When a sheet of SnPbS2 [P2_1/c] (1 ML) is calculated with BEEF-vdW, the ionization energy is 4.72 eV.
We ran rVV10 on a sheet of CoO8Cl2 [R-3] (2-layer stack) and found that its ionization energy is 7.42 eV.
We ran DFT-PBEsol on the (001) surface of SrMgSn [Pnma] (13.1 Å film) and found that its ionization energy is 2.48 eV.
When InSc2Y3N6(010) [Cmmm] (thickness t = 21.3 Å) is calculated with r2SCAN+D3(BJ)-ATM, the ionization energy is 3.49 eV.
When WMg3N3(001) [Cmcm] (thickness t = 4.4 Å) is calculated with DFT-PBEsol, the ionization energy is 2.99 eV.
When GaIn4PSb4(010) [Cm] (thickness t = 6.7 Å) is calculated with DFT-r2SCAN, the ionization energy is 4.90 eV.
When KRb2OCl(110) [Cmcm] (thickness t = 7.9 Å) is calculated with DFT-r2SCAN, the ionization energy is 1.77 eV.
We ran HSEsol on FeKCl4(001) [P2_1/c] (thickness t = 4.9 Å) and found that its ionization energy is 8.51 eV.
We ran HISS+SOC on ZrMg2O4(010) [C2/m] (thickness t = 5.0 Å) and found that its ionization energy is 5.23 eV.
When a Se dopant on an O site (Se(O)) in a sheet of LaOAt (1 of 8 replaced) is calculated with DFT-HSE06, the ionization energy is 6.44 eV.
We ran HISS on ScSbO4(001) [P2_1/c] (thickness t = 13.2 Å) and found that its ionization energy is 8.62 eV.
When a sheet of PbLa2I2 [R-3m] (2-layer stack) is calculated with rVV10, the ionization energy is 4.45 eV.
We ran HSEsol on Hg2Cd2STe3(11-20) [R3m] (thickness t = 4.5 Å) and found that its ionization energy is 5.83 eV.
We ran HISS on a neutral O vacancy (V(O)) in a sheet of H3OBr (cell size N_atoms = 35) (remark: doubtful) and found that its ionization energy is 8.50 eV.
We ran DFT-HSE06 on the (11-20) surface of SrAg2Te2 [P-3m1] (9.3 Å film) and found that its ionization energy is 4.87 eV.
When the (010) surface of Sr2HfBiO6 [P21/c] (11.9 Å film) is calculated with DFT-PBEsol, the ionization energy is 5.32 eV.